PET-OMat-S (machine-learned potential) run on stannite Cu2CdGeTe4, substitutional chromium impurity at the copper site (Cr_Cu), 1 of 8 replaced finished: substitution energy = 0.87 eV
DFT (LDA) run on tetragonal CaCo2SiGe (I4mm, #107), substitutional tin impurity at the silicon site (Sn_Si), 1 of 5 replaced finished: density of states within about 0.4 eV of the Fermi level = 0.589 states/eV per atom
BEEF-vdW run on Au7Cu2 (P-62m), Zn substituting for Au (12-fold site), 1 in 21 (remark: doubtful) finished: density of states within about 0.4 eV of the Fermi level = 0.301 states/eV per atom
DFT-PBEsol run on triclinic CoCr2SSe3 (P1, #1), neutral selenium vacancy (V_Se) (site 3 of 3), 28-atom host supercell (remark: doubtful) finished: density of states within about 0.4 eV of the Fermi level = 0.685 states/eV per atom, spin polarisation near the Fermi level = 2.90 %, net spin moment of the cell = 0.967 μB, largest spin moment on one atom = 2.692 μB